With r²SCAN+rVV10, we obtain for C$_{20}$H$_{12}$N$_{2}$O$_{4}$Pb (P$\bar{1}$, No. 2) an elastic constant C$_{24}$ of 1.1 GPa, an elastic constant C$_{25}$ of -1.2 GPa, an elastic constant C$_{26}$ of -13.6 GPa, an elastic constant C$_{34}$ of 5.3 GPa, an elastic constant C$_{35}$ of -2.5 GPa and an elastic constant C$_{36}$ of -0.1 GPa.
With r2SCAN meta-GGA, we obtain for Sr3CaRu2O9 (P21/c) an elastic constant C$_{46}$ of -6.2 GPa.
With r²SCAN+rVV10, we obtain for C$_{6}$H$_{16}$N$_{6}$NiS$_{2}$ (P$\bar{1}$, No. 2) an elastic constant C$_{11}$ of 22.1 GPa, an elastic constant C$_{12}$ of 6.3 GPa, an elastic constant C$_{13}$ of 14.3 GPa, an elastic constant C$_{22}$ of 29.0 GPa, an elastic constant C$_{23}$ of 13.9 GPa and an elastic constant C$_{33}$ of 37.1 GPa.
With r2SCAN meta-GGA, we obtain for Ba2PdPtSn4 (Amm2) an elastic constant C$_{44}$ of 8.0 GPa, an elastic constant C$_{55}$ of 16.4 GPa and an elastic constant C$_{66}$ of 46.3 GPa.
Calculations on Ca2Pt3Si (R-3m) with r2SCAN meta-GGA yield an elastic constant C$_{11}$ of 240 GPa, an elastic constant C$_{12}$ of 80.8 GPa, an elastic constant C$_{13}$ of 86.2 GPa, an elastic constant C$_{33}$ of 236 GPa, an elastic constant C$_{44}$ of 33.8 GPa and an elastic constant C$_{14}$ of 0.9 GPa.
With r2SCAN meta-GGA, we obtain for CoMn$_{2}$Ru (P4/mmm, No. 123) an elastic constant C$_{11}$ of 304 GPa, an elastic constant C$_{12}$ of 141 GPa, an elastic constant C$_{13}$ of 149 GPa, an elastic constant C$_{33}$ of 268 GPa, an elastic constant C$_{44}$ of 146 GPa and an elastic constant C$_{66}$ of 135 GPa.
Calculations on C$_{8}$H$_{18}$N$_{2}$O$_{4}$ (P$\bar{1}$, No. 2) with r²SCAN+rVV10 yield an elastic constant C$_{11}$ of 37.9 GPa, an elastic constant C$_{12}$ of 8.4 GPa, an elastic constant C$_{13}$ of 13.8 GPa, an elastic constant C$_{22}$ of 22.9 GPa, an elastic constant C$_{23}$ of 12.2 GPa and an elastic constant C$_{33}$ of 29.5 GPa.
With r²SCAN+rVV10, we obtain for C$_{11}$H$_{8}$IN$_{3}$O (P$\bar{1}$, No. 2) an elastic constant C$_{44}$ of 7.4 GPa, an elastic constant C$_{55}$ of 11.8 GPa, an elastic constant C$_{66}$ of 3.4 GPa, an elastic constant C$_{14}$ of -1.5 GPa, an elastic constant C$_{15}$ of 0.4 GPa and an elastic constant C$_{16}$ of -2.1 GPa.